DFT results

According to r²SCAN ΔSCF on r²SCAN+rVV10 geometries, a surface Si atom (bonded to 3 O, and to N of the adsorbate; 1.4 Å below the adsorbate-free surface's top heavy atom) beside reacted ZrCp(NMe2)3 (split into C9H17N2Zr (on O) and C2H6N (on Si)) on dried amorphous SiO2, with strained, exposed Si and 1.4 free OH per nm² (coverage 0.69 per nm²) (remark: its lab check passed, but had no case like this; one small patch, and a learned potential made the glass; the surface is metastable, as it has a lower form; other products may be lower) has a Si 2p3/2 core-level binding energy (CLBE, from the surface's pre-adsorption vacuum level, aligned to one measured peak) of 108.13 eV, a Si 2p3/2 core-level shift with respect to the substrate line of -0.68 eV, a Si 2p3/2 initial-state shift vs. the substrate line of -0.51 eV and a final-state term of ΔE<sub>B</sub>(Si 2p3/2) relative to the substrate peak of -0.17 eV.
At the r²SCAN+rVV10//rev-vdW-DF2 level, MoH2Cp2 adsorbed on Si-terminated tetragonal MoSi2(112) (remark: the same calculation in rev-vdW-DF2 missed its lab check on binding energies; some starts fell apart, so it may be short-lived) shows an adsorption free energy in the harmonic approximation at 200 °C and 10 Pa of -0.10 eV, an adsorption free energy in the harmonic approximation at 300 °C and 10 Pa of 0.17 eV and an adsorption free energy in the harmonic approximation at 400 °C and 10 Pa of 0.44 eV.
According to r²SCAN, the 6 Ga atoms in amorphous multicomponent oxide with In, Ga and Zn cations in a mole ratio of 5:1:6 (defect-free quenched configuration #4) (remark: such values missed their lab check; a learned potential made the glass) has a mean absolute ⁷¹Ga quadrupolar coupling constant C_Q over all sites of 15.9 MHz and a site-averaged magnitude of the ⁷¹Ga NMR quadrupolar coupling C_Q (5 sites with 4 O in the first coordination shell) of 17.0 MHz.
According to r²SCAN+rVV10, the band of the bend of SiH bonded to three Si (6 modes per cell) at the reacting site before the step Cl* + H* → HCl(g) (at two bonded surface atoms (Si-Cl and Si-H)) on (110)-oriented silicon with hydrogen surface termination outside the reaction site (1.3 nm² surface cell) has an ω<sub>harm</sub> (lowest mode of the band) of 611 cm⁻¹ and a harmonic wavenumber of the highest mode in the band of 641 cm⁻¹.
According to r²SCAN, a Si dangling bond (backed by three Si, a model of the Pb1 centre) with added H near the interface of SiO<sub>2</sub>/Si(001) (distance from interface 2 into the Si: 0.7 Å) (remark: one site in one model; this method missed its lab check) has an equilibrium Si-H bond length, charge state 0 of 1.487 Å, a silicon–hydrogen harmonic stretching wavenumber, charge state 0 of 2197 cm⁻¹, an anharmonic Si-H stretch wavenumber, charge state 0 of 2131 cm⁻¹, a harmonic Si–deuterium stretch wavenumber, q = 0 of 1581 cm⁻¹ and an anharmonic Si–D stretching-mode wavenumber (q = 0) of 1546 cm⁻¹.
At the TASK level, a Ge vacancy near the interface of SiO2 on relaxed Si0.75Ge0.25(001) (7.9 Å into Si<sub>0.75</sub>Ge<sub>0.25</sub> from interface 1, local environment 1 Ge + 3 Si) (remark: one site in one model; the same calculation in HSE06 missed its lab check) shows an ε(0/-1) − E<sub>VBM</sub>, Si<sub>0.75</sub>Ge<sub>0.25</sub> of 0.23 eV.
At the LAK on r²SCAN geometries level, an O atom (bonded to 2 In and 1 Ga; to 2 In and 2 Ga without the defect; 3.57 Å from the defect) at interstitial H (charge +1; as a hydroxyl; nearest metals In at 2.5 Å, In at 2.8 Å, In at 2.9 Å, In at 3.1 Å and In at 3.1 Å) in amorphous multicomponent oxide with In, Ga and Zn cations in a mole ratio of 3:1:1 (remark: such values missed their lab check; a learned potential made the glass) shows a ¹⁷O quadrupole coupling constant (C_Q) of 4.33 MHz.
At the r²SCAN level, a nearest-neighbor V<sub>O</sub>–V<sub>O</sub> pair in HfZrO<sub>4</sub> (space group Pc, monoclinic) (polar orthorhombic phase, Hf and Zr in alternate (001) planes, charge -2, on the O site with 2 Hf at 2.04 to 2.13 Å and 1 Zr at 2.17 Å and the O site with 2 Hf at 2.13 to 2.25 Å and 2 Zr at 2.13 to 2.26 Å, atom: Zr with 7 O at 2.05 to 2.82 Å, 1.7 Å from the defect) (remark: the vacancy's electrons may be shared out unevenly) shows a Zr Bader charge q (ground state) of 1.77 e.
At the ωB97M-V//ωB97X-D3(BJ) level, gaseous HfF2(NMe2)2 (name: bis(dimethylamido)difluorohafnium) (remark: not checked against measurements; the ion is at best metastable; a dipole-bound anion wouldn't show in this basis) shows an adiabatic electron affinity of -0.18 eV.
According to r²SCAN+rVV10//rev-vdW-DF2, CH<sub>3</sub>C(CH<sub>3</sub>)C(CH<sub>3</sub>)CH<sub>3</sub>/Ru(10-11) (remark: the same calculation in rev-vdW-DF2 missed its lab check on binding energies) has an adsorption free energy in the harmonic approximation at 200 °C and 10 Pa of -0.46 eV, an adsorption free energy in the harmonic approximation at 300 °C and 10 Pa of -0.16 eV and an adsorption free energy in the harmonic approximation at 400 °C and 10 Pa of 0.13 eV.
According to RPBE//r²SCAN+rVV10, the reaction O-H* + Hf(NMe2)4 → O-Hf(NMe2)3* + HNMe2 (first ligand exchange) on hydroxylated wurtzite ZnO(0001), with 5.6 bridging OH per nm² (1.08 nm² cell) (remark: not checked against measurements; the polar slab has an unscreened field) has a reactant adsorption energy (negative if bound) of -0.24 eV, an overall reaction energy, from separated reactants to separated products of -0.87 eV, a pre-desorption reaction energy, from separated reactants to adsorbed products of -0.75 eV and an energy cost of desorbing the gaseous product from the surface of -0.12 eV.
At the LAK on r²SCAN+rVV10 geometries level, 2H-phase MoTe<sub>2</sub> (P63/mmc) with 2.08% P-for-Te substitution (dopant concentration 5.4×10²⁰ cm⁻³) (bulk layered material, ordered neutral dopants, lattice constants fixed at pristine r2SCAN+rVV10 values, SOC neglected) (remark: not checked against measurements; its carriers are neither clearly free nor bound) shows a doping-induced conduction band edge shift (aligned at the host cores) of 0.034 eV, a remaining spectral weight at the bottom of the conduction band of 96 %, a percentage contribution of phosphorus to the conduction band minimum (CBM) of 0.3 % and a CBM exchange splitting ΔE<sub>ex</sub> (minority − majority) of 0.021 eV.